First-principles data

With r2SCAN+rVV10, we obtain for monoclinic Ga<sub>2</sub>AlTe<sub>3</sub> [C2/m] a layer thickness between outermost atomic planes of 5.51 Å, a centre-to-centre layer separation in the crystal of 7.71 Å and a shortest distance between atoms in adjacent layers of 4.05 Å.

With r2SCAN+rVV10, we obtain for monoclinic MnTiS<sub>4</sub> [P2/m] a layer thickness between outermost atomic planes of 2.79 Å, a strain ε of the layer when freed from the bulk of 0.0 %, a centre-to-centre layer separation in the crystal of 5.73 Å and a shortest distance between atoms in adjacent layers of 3.55 Å.

Calculations on monoclinic Ba<sub>6</sub>PdP<sub>2</sub> [C2/m] with r2SCAN+rVV10 yield a layer thickness between outermost atomic planes of 3.53 Å, a centre-to-centre layer separation in the crystal of 7.66 Å and a shortest distance between atoms in adjacent layers of 4.91 Å.

Calculations on rhombohedral MgAs<sub>2</sub>Se<sub>4</sub> [R-3m] with r2SCAN+rVV10 yield a layer thickness between outermost atomic planes of 9.54 Å, a strain ε of the layer when freed from the bulk of -0.2 %, a centre-to-centre layer separation in the crystal of 12.53 Å and a shortest distance between atoms in adjacent layers of 3.72 Å.